When Hg2Zn5S5Se2 in R3m (-0.8% biaxial strain in the (0001) plane) is calculated with HSE06, the strain component in the direction normal to (0001) is 0.551 %.
We ran HSE06+D3 on SiSe2 in P-3m1 (+1.5% biaxial strain in the (0001) plane) and found that its strain component in the direction normal to (0001) is -0.640 %.
We ran rev-vdW-DF2 on HfW2O8 in P-3m1 (-2% biaxial strain in the (0001) plane) and found that its strain component in the direction normal to (0001) is 5.204 %.
When Hf2SnS5Se in P3m1 (-3% biaxial strain in the (0001) plane) is calculated with HSE06+D3, the strain component in the direction normal to (0001) is 1.285 %.
When hexagonal Mn5Ge3 in P63/mcm (-2.4% biaxial strain in the (0001) plane) is calculated with PBEsol, the strain component in the direction normal to (0001) is 0.920 %.
We ran PBEsol on NbCo2 in P63/mmc (+0.8% biaxial strain in the (0001) plane) and found that its strain component in the direction normal to (0001) is -0.600 %.
When Sc4CdCu2Zn in R-3m (+1.5% biaxial strain in the (0001) plane) is calculated with r2SCAN, the strain component in the direction normal to (0001) is -0.822 %.
We ran r2SCAN on Sc2Ti3N4 in P-3m1 (+2% biaxial strain in the (0001) plane) and found that its strain component in the direction normal to (0001) is -0.869 %.
When NaFeAlH6 in P312 (-0.75% biaxial strain in the (0001) plane) is calculated with HSE06, the strain component in the direction normal to (0001) is 0.407 %.
We ran PBEsol on UCoGa in P-62m (+1.6% biaxial strain in the (0001) plane) and found that its strain component in the direction normal to (0001) is -1.518 %.
We ran r2SCAN+D3(BJ) on SnPt2SSe5 in P3m1 (+2% biaxial strain in the (0001) plane) and found that its strain component in the direction normal to (0001) is -3.524 %.
When CsY2TlTe4 in P-6m2 (+1.2% biaxial strain in the (0001) plane) is calculated with HSE06, the strain component in the direction normal to (0001) is -0.819 %.